Compound & Space group & System & Functional & Result & observed \\
\hline
beta-Si3N4 & P63/m & - & B3PW91 & theoretical widest gap near the Fermi level 6.153 eV; theoretical gap between filled and empty levels 6.153 eV & Si3N4 (amorphous): band gap 5.0 eV (stoichiometric) \\
In2Se2S3 & C2/m & - & rev-vdW-DF2 & volume 25.2 Å³ per atom & - \\
SnPb4Se5S & C2/m & - & HSE06 & theoretical band gap 0.00 eV & - \\
Hf2ZrS2Se4 & - & sheet & HSE06 & ionization potential 6.38 eV & - \\